Calculated properties

Within band alignment (HSE06, as a correction to r²SCAN+U), scheelite-type CaWO4(001) is found to have a conduction-band discontinuity ΔEC with respect to InP (HSE06 hybrid functional) of 1.23 eV, a valence-band discontinuity ΔEv seen by holes from InP (HSE06 hybrid functional) of 3.10 eV and a lower of the electron and hole barriers from InP (HSE06, most stable facet) of 1.23 eV.